formula, symmetry, theory, remark, formation energy per atom [eV per atom]
PtInSn, "F-43m, #216", r²SCAN, doubtful: it includes the strain energy of another functional's geometry, -0.6
ReSeO6, "P6/mmm, #191", GGA-PBEsol, -, -0.9